Simulation summary

Q: What does rev-vdW-DF2 give for the band of the bend of NH bonded to three Al (4 modes per cell) at the reacting site before the step N-H* + HfCl4 → N-HfCl3* + HCl on NH₂/H-terminated AlN(10-10) (one NH₂ on each surface Al, one H on each surface N) (lateral cell size 0.9 nm²) (remark: not checked against measurements)?
A: The IR intensity per cell from the dynamic dipole normal to the surface is 1.2 km/mol.

Q: What does GGA-PBEsol give for non-polar orthorhombic (Pbcn) HfO2 with Se on 3.12% of the anion sites (variable-cell relaxation to zero stress, Hf₃₂O₆₂Se₂ supercell) (remark: not checked against measurements)?
A: The min(a_pc, b_pc, c_pc) is 4.964 Å, the intermediate axis length of the pseudocubic unit cell is 5.225 Å and the longest cell edge in the pseudocubic setting is 5.726 Å.

Q: What does DD-r2SCAN give for Rh on Ge's site in diamond-cubic Ge (space group Fd-3m) (in its lowest form at each charge) (remark: the spin is unsure)?
A: The relaxation volume in charge state -1 with the Fermi level at the valence band maximum is -4.2 Å³, the relaxation volume ΔV_rel of the -1 charge state, Fermi energy at the conduction band edge is -12.0 Å³, the biaxial strain coefficient of the defect formation energy ((001) plane, tensile positive), lowest value over all orientations, charge state -1, Fermi energy at the valence-band edge is -48 meV/%, the (dE_f/dε_∥)_max over orientations, (001) biaxial strain, tension positive, q = -1, E_F = E_VBM is 62 meV/%, the minimum ∂E_form/∂ε over orientations, uniaxial tension along [110] with lateral relaxation, charge state -1, Fermi level at E_v is -108 meV/% and the formation energy change per unit tensile strain under [110] uniaxial stress, highest value over orientations, q = -1, E_F at the valence band maximum is 61 meV/%.

Task: estimate the HISS result for a near-interface H_i at the GaAs(110)/HfO₂ interface (1.7 Å into the amorphous HfO2 from interface 2, the lower (110) face of GaAs against HfO2, bonded to 1 O at charge +1, bonded to 1 Ga + 1 Hf at charge -1) (remark: one site in one model; its depth differs with its charge; the same calculation in HSE06 missed its lab check).
Answer: energy of the +1/-1 transition level relative to the valence-band edge of GaAs 1.09 eV

Q: What does r2SCAN+rVV10 give for Sr adatom on free-standing O-doped 1H-MoTe₂ monolayer (one upper-face Te replaced by O) (at the site where it settles coming from above) (remark: this method missed its lab check)?
A: The z (mid-plane of the sheet = 0) is 3.25 Å.

Task: estimate the r2SCAN on HSE06 geometries result for Be_{Ga}–Li_{Ga} in β-Ga₂O₃ (space group C2/m) (charge -2, spin 1/2, on the Ga site with 4 O at a mean 1.84 Å and the Ga site with 6 O at a mean 2.00 Å, about C1 symmetry, nucleus: O with 1 Be at 1.69 Å, 1 Ga at 1.88 Å and 1 Li at 2.26 Å, with the most spin).
Answer: quadrupolar coupling constant χ of oxygen-17 -11.9 MHz and net spin within the atom's Voronoi cell 0.793 electrons

Task: estimate the r2SCAN+rVV10//rev-vdW-DF2 result for the elementary step H₂* → 2 H* on the Si-terminated (112) surface of tetragonal WSi₂ bearing 9.6 preadsorbed Cl per nm² (simulation cell of 1.24 nm² in the surface plane) (remark: the same calculation in rev-vdW-DF2 missed its lab check on clean surfaces' barriers; the barrier may be far too high, as the path may not begin at the reactant's lowest pose; the saddle has no imaginary mode on a rigid slab; the surface itself rearranges; counts from the reactant's rearranged layer; the search may have missed a lower arrangement of the layer; may include a further rebuilding of the surface; DFT didn't follow the whole path).
Answer: saddle-point energy with respect to the gaseous reactant 0.55 eV

Q: What does HSE06 on r2SCAN geometries give for an O atom (bonded to 1 In and 3 Ga; 3.97 Å from the defect) at interstitial H (charge +1; as a hydroxyl; nearest metals Ga at 2.3 Å, Ga at 2.4 Å, In at 2.5 Å, Ga at 3.0 Å and In at 3.0 Å) in non-crystalline In-Ga oxide of metal composition In:Ga = 1:2 (remark: such values missed their lab check; a learned potential made the glass)?
A: The ¹⁷O NMR quadrupolar coupling parameter C_Q is -1.42 MHz.

Q: What does GGA-PBEsol give for interstitial N at the coincidence interface of Al3Sc(111) with N-terminated wurtzite AlN(000-1) (one impurity atom per 1.16 nm², near-coincidence match of 4:13 surface cells, in-plane rotation 13.9°, misfit accommodated by straining AlN 3.2% and 3.2%) (remark: the same calculation in r2SCAN missed its lab check; an idealized interface, with no sites tried inside the AlN; the fracture surfaces are metastable; the conductor would break within itself first; includes a transfer of charge that parted faces wouldn't have)?
A: The Rice-Wang embrittlement energy per solute atom, signed negative for embrittlers and positive for cohesion enhancers, solute ending up on the AlN fracture surface is 1.24 eV.

Q: What does r2SCAN on HSE06 geometries give for Sn on Ge's site next to interstitial H in zinc-blende SiGe (space group F-43m) (an ordered alloy, charge 0, spin 1/2, about C3v symmetry, nucleus: Sn with 4 Si at 2.55 to 2.85 Å, part of the defect and with the most spin) (remark: this charge is never the stable one; sensitive to the k-mesh; rough, as it's sensitive to the k-mesh; the isotropic part lacks core polarization)?
A: The isotropic ¹¹⁹Sn hyperfine coupling constant A_iso is -1198 MHz and the A_dip(¹¹⁹Sn) (A∥ = A_iso + 2A_dip) is -210 MHz.

Task: estimate the GGA-PBEsol result for Zr on In's site next to a vacancy of In in zinc-blende InP (space group F-43m) (in the lowest form on its migration path) (remark: the same calculation in r2SCAN missed its lab check).
Answer: relaxation volume in charge state -2 with the Fermi level at the valence band maximum -24.5 Å³ and relaxation volume ΔV_rel of the -2 charge state, Fermi energy at the conduction band edge -50.2 Å³

Task: estimate the ωB97M-V//ωB97X-D3(BJ) result for the gas-phase dissociation RhCp(CO)(thf) → RhCp(thf) + CO (thf: tetrahydrofuran) (remark: not checked against measurements; far from the other functionals).
Answer: dissociation energy at 0 K 1.92 eV